Computed values

Q: What does PBEsol on r²SCAN+rVV10 geometries give for a polar o-phase (Pca21) HfO2 (111) film with 6 layers of metal ions and vacuum on both sides (polar c axis, 1 OH⁻ and 1 H⁺ on the positive and negative faces respectively, doping 2 La_Hf and 1 O vacancy per 45 Å², dopants in the slab center) (remark: not checked against measurements; sensitive to the arrangement of H; its sign can depend on which middle layer the dopants took)?
A: The doping-induced shift of the vacuum level at the positive polar face relative to that at the negative polar face is -0.02 eV.

Task: estimate the PBEsol on r²SCAN+rVV10 geometries result for a wurtzite AlN (0001) slab model (space group P63mc, 7 cation layers, no substrate) (2×2 lateral cell, 3 adsorbed OH⁻ on the positive polar face and 3 H⁺ on the negative one, 1 Y on Al sites per 33 Å² in the first cation layer of the negative face) (remark: not checked against measurements; includes a lasting rearrangement of the host; sensitive to the arrangement of H).
Answer: doping-induced shift of the vacuum level at the positive polar face relative to that at the negative polar face 1.79 eV

Task: estimate the r²SCAN on r²SCAN+rVV10 geometries result for a freestanding Hf0.5Zr0.5O2 membrane with (101) faces and 6 cation layers, derived from the tetragonal P42/nmc polymorph (indexed on a 3.6 × 3.6 × 5.2 Å cell, Hf and Zr in alternate planes, with 2 H2O taken up on each face, doped with 1 Si for Hf per 45 Å² cell, dopants in the outermost cation layer at the face with the higher vacuum level before doping) (remark: not checked against measurements; sensitive to the arrangement of H).
Answer: doping-induced change in the work function difference between faces (initially higher vacuum-level face minus initially lower) -0.21 eV

Task: estimate the r²SCAN on r²SCAN+rVV10 geometries result for a free-standing (-111) film of 6 cation layers cut from monoclinic (P21/c) Hf0.5Zr0.5O2 (Hf and Zr in alternate planes, with 2 H2O taken up on each face, doped with 2 Gd for Hf and 1 O vacancy per 44 Å² cell, dopants in the outermost cation layer at the face with the higher vacuum level before doping) (remark: not checked against measurements; sensitive to the arrangement of H).
Answer: doping-induced change in the work function difference between faces (initially higher vacuum-level face minus initially lower) -1.52 eV

Task: estimate the PBEsol on r²SCAN+rVV10 geometries result for a polar o-phase (Pca21) Hf0.5Zr0.5O2 (001) film with 6 layers of metal ions and vacuum on both sides (P along c, Hf/Zr alternating planes, 1×2, +P face capped with 2 OH⁻ and −P face with 2 H⁺, 2×Sm_Hf and 1×V_O per 53 Å² cell, dopants in the topmost cation layer at the H⁺-capped −P face) (remark: not checked against measurements; includes a lasting rearrangement of the host; sensitive to the arrangement of H).
Answer: doping-induced shift of the vacuum level at the positive polar face relative to that at the negative polar face -0.71 eV

Task: estimate the r²SCAN on r²SCAN+rVV10 geometries result for a polar o-phase (Pca21) ZrO2 (001) film with 6 layers of metal ions and vacuum on both sides (polar axis c, each 1 by 2 cell of 53 Å² takes up 2 OH⁻ on the positive face and as many H⁺ on the negative, and has 1 O vacancy plus mid-film doping with 1 Ca for Zr) (remark: not checked against measurements; includes a rearrangement of a face; sensitive to the arrangement of H; its sign can depend on which middle layer the dopants took).
Answer: doping-induced shift of the vacuum level at the positive polar face relative to that at the negative polar face -1.27 eV

Task: estimate the PBEsol on r²SCAN+rVV10 geometries result for a free-standing (101) film of 6 cation layers cut from tetragonal (P42/nmc) HfO2 (indexed on a 3.6 × 3.6 × 5.2 Å cell, with 2 H2O taken up on each face, doped with 1 Al for Hf and 1 interstitial H per 45 Å² cell, dopants in the outermost cation layer at the face with the lower vacuum level before doping) (remark: not checked against measurements; the doped film is only metastable; sensitive to the arrangement of H).
Answer: doping-induced change in the work function difference between faces (initially higher vacuum-level face minus initially lower) 0.28 eV

Task: estimate the PBEsol on r²SCAN+rVV10 geometries result for a polar o-phase (Pca21) ZrO2 (111) film with 6 layers of metal ions and vacuum on both sides (polar axis c, with 1 × (OH⁻ added on the positive face and H⁺ added on the negative face), doped with 1 Ge for Zr per 46 Å² cell, dopants in the outermost cation layer at the polarization's negative face) (remark: not checked against measurements; includes a lasting rearrangement of the host; sensitive to the arrangement of H).
Answer: doping-induced shift of the vacuum level at the positive polar face relative to that at the negative polar face -0.19 eV